Task: estimate the r2SCAN with spin-orbit coupling result for AcSbS (P4/nmm, no. 129).
Answer: band gap by r2SCAN with spin-orbit coupling 0.00 eV

Task: estimate the r2SCAN with spin-orbit coupling result for LaSbTe (P4/nmm).
Answer: band gap by r2SCAN with spin-orbit coupling 0.00 eV

Task: estimate the r2SCAN with spin-orbit coupling result for strontium gold phosphide (SrAuP) (P6$_3$/mmc, no. 194).
Answer: band gap by r2SCAN with spin-orbit coupling 0.00 eV